First-principles data

Crystal & Space group & Case & Theory & Remark & Result \\
\hline
Nb-V-W compound Nb$_2$VW & P4/mmm, #123 & Mn dopant on a vanadium site (Mn$_\text{V}$), 1/8 substitution & DFT (PBEsol) & not the ground state; doubtful & substitution energy E$_{sub}$ -0.24 eV \\
ScHfP$_2$ (scandium hafnium phosphide) & R$\bar{3}$m, #166 & (10$\bar{1}$0) surface, 10.6 Å thick film & SevenNet-l3i5 (machine-learned potential) & - & surface energy 1.74 J/m^2 \\
Rb$_2$CoF$_4$ (rubidium cobalt fluoride) & I4/mmm, #139 & (001) surface, 13.7 Å thick film & BLYP & - & density of electronic states g(E) within roughly 0.2 eV on either side of the Fermi level 0.798 states/eV per atom; spin polarisation in the vicinity of the Fermi level -100 %; largest local magnetic moment (spin contribution) 2.638 μB \\
HfZrS$_4$ (hafnium zirconium sulfide) & C2/m, #12 & 2D slab, 1L nanosheet & MACE-MPA-0+D3(BJ) (machine-learned potential) & - & cleavage energy 0.41 J/m^2 \\
AsMoP & C2/m, #12 & (110) surface, 11.8 Å thick film & HSE12 & - & theoretical band gap 0.00 eV \\
ilmenite-type CaO$_3$Sn & - & Gd dopant on a Ca site (Gd$_\text{Ca}$), x_Gd = 25% & r2SCAN+SOC & doubtful & net spin magnetisation per cell 6.978 μB; largest local magnetic moment (spin contribution) 6.720 μB; maximum absolute local orbital moment 0.016 μB \\
CsNa2Bi & P-3m1 & (10-11) surface, 8.9 Å film & DFT (PBEsol) & - & conduction band minimum below the vacuum level 2.53 eV \\
Pt-Pd-Cu compound Pt$_5$PdCu$_4$ & P4/mmm, #123 & (110) surface, 3.9 Å thick film & PET-OMat-S (machine-learned potential) & - & surface energy 1.81 J/m^2 \\
MgNiSi (magnesium nickel silicide) & P4/nmm, #129 & (100) surface, 5.8 Å thick film & DFT (r2SCAN) & - & vacuum work function 4.39 eV \\
Cd$_3$MgSeTe$_3$ & P3m1, #156 & - & DFT (PBEsol) & - & ΔE$_f$ -0.52 eV/atom \\
AsBa$_2$GeN & P2$_1$/m, #11 & (010) surface, 4.2 Å thick film & DFT (r2SCAN) & - & theoretical E$_g$ (direct) 0.751 eV \\
CaO$_4$Sb & P$\bar{1}$, #2 & (110) surface, 11.4 Å thick film & hybrid DFT (HSE06) & - & surface energy 0.77 J/m^2 \\
Ru-Ni-Al compound RuNi$_4$Al$_5$ & P4/mmm, #123 & (110) surface, 4.1 Å thick film & hybrid DFT (HSE06) & - & vacuum work function 4.79 eV \\
Zr-Ti compound ZrTi$_4$ & I4/m, #87 & - & DFT (r2SCAN) & - & ΔE$_f$ 0.08 eV/atom \\
Y5Si3 & P63/mcm & Zr substituting for Y (8-fold site), 1 in 20 & hybrid DFT (HSE06) & - & density of electronic states g(E) within roughly 0.4 eV on either side of the Fermi level 0.467 states/eV per atom \\
PbSn$_5$Te$_6$ (lead tin telluride) & C2/m, #12 & (010) surface, 13.4 Å thick film & DFT (PBEsol) & - & surface energy 0.34 J/m^2 \\